Ta3Si (P42/n) by r2SCAN -> mean energy of a set of vacancies 3.04 eV
tetragonal NiPdAl2 (No. 123) by r2SCAN -> mean energy of a set of vacancies 1.03 eV
monoclinic Zr2CoNi6 (No. 12) by r2SCAN -> mean energy of a set of vacancies 1.77 eV
trigonal La2AgIn3 (No. 156) by r2SCAN -> mean energy of a set of vacancies 1.53 eV
hexagonal Ca5Sb3 (No. 193) by r2SCAN -> mean energy of a set of vacancies 1.11 eV
orthorhombic La3Pd4Si4 (No. 71) by r2SCAN -> mean energy of a set of vacancies 1.76 eV
orthorhombic MoPt2 (No. 71) by r2SCAN -> mean energy of a set of vacancies 1.91 eV
tetragonal KRh4Ge6 (No. 121) by r2SCAN -> mean energy of a set of vacancies 1.44 eV
hexagonal Ti3FePd12 (No. 187) by r2SCAN -> mean energy of a set of vacancies 1.72 eV
tetragonal Rh2TaGa (No. 139) by r2SCAN -> mean energy of a set of vacancies 1.36 eV
hexagonal Ti3Cr2Ge3 (No. 193) by r2SCAN -> mean energy of a set of vacancies 1.25 eV
trigonal Fe2Co2NiAl (No. 164) by r2SCAN -> mean energy of a set of vacancies 1.45 eV